In5Sn3 (space group P4/mmm, #123)
functional: r2SCAN+D3(BJ)
density of states within about 0.4 eV of the Fermi level: 0.446 states/eV per atom

YSc2O4 (space group Cmcm, #63), neutral antisite Sc on the Y sublattice, 42-atom simulation cell
functional: HSE06 hybrid DFT
density of states within about 0.4 eV of the Fermi level: 0.130 states/eV per atom